First-principles data

orthorhombic O2Pb (space group Pnma) was studied in r2SCAN+rVV10, where its rigidity modulus equals 35 GPa and its Young's modulus equals 86 GPa.
YbLuMg2 (space group Fm-3m) was studied in r²SCAN, where its rigidity modulus equals 18 GPa and its Young's modulus equals 46 GPa.
orthorhombic B2MoRe2W (space group Fmm2) was studied in r²SCAN, where its rigidity modulus equals 174 GPa and its Young's modulus equals 449 GPa.
FLi was studied in r²SCAN, where its rigidity modulus equals 57.8 GPa and its Young's modulus equals 139 GPa. In the lab, it shows a shear modulus of 49 GPa and a Young's modulus of 110 GPa.